* HfTaFe$_4$ (P-3m1), neutral tantalum-on-iron antisite defect (Ta$_{\mathrm{Fe}}$) (site 3 of 3), supercell size: 36 atoms, reference: pure elements: DFT-r2SCAN defect formation enthalpy ΔH$_f$ 0.62 eV
* PbGe2Br6 (R-3m), neutral Pb-on-Ge antisite, 36-atom cell, from the pure elements: r2SCAN+rVV10+SOC (remark: doubtful: it includes the strain energy of another functional's geometry) defect formation enthalpy ΔH$_f$ -1.12 eV
* Sc$_8$C$_3$O (R-3m), neutral carbon self-interstitial (C$_{\mathrm{i}}$), supercell size: 48 atoms, reference: pure elements: SOGGA (remark: doubtful: it includes the strain energy of another functional's geometry) defect formation enthalpy ΔH$_f$ -1.30 eV
* Ca3Au8Sn3 (P-1), neutral Au vacancy (10-fold site), 28-atom cell, from the pure elements: vdW-DF2 (remark: doubtful: it includes the strain energy of another functional's geometry) defect formation enthalpy ΔH$_f$ -0.19 eV
* Hf3Zr2SSe9 (P3m1), neutral Zr-on-Hf antisite (site 1 of 3), 45-atom cell, from the pure elements: vdW-DF3-opt2 (remark: doubtful: it includes the strain energy of another functional's geometry) defect formation enthalpy ΔH$_f$ 0.01 eV
* ScPt$_2$Ag (I4/mmm), neutral missing platinum atom (v$_{\mathrm{Pt}}$), supercell size: 32 atoms, reference: pure elements: DFT-r2SCAN defect formation enthalpy ΔH$_f$ 2.13 eV
* ordered W$_{0.625}$Mo$_{0.375}$ (Pmm2), neutral tungsten-on-molybdenum antisite defect (W$_{\mathrm{Mo}}$) (next to 4 Mo and 4 W), 32-site supercell, μ_W at the W-rich limit: DFT-HSE06 (remark: doubtful: it includes the strain energy of another functional's geometry) defect formation enthalpy ΔH$_f$ -0.02 eV
* Ba$_3$In$_2$O$_4$S$_2$ (I4/mmm), neutral missing oxygen atom (v$_{\mathrm{O}}$), supercell size: 33 atoms, reference: pure elements: DFT-r2SCAN defect formation enthalpy ΔH$_f$ 3.34 eV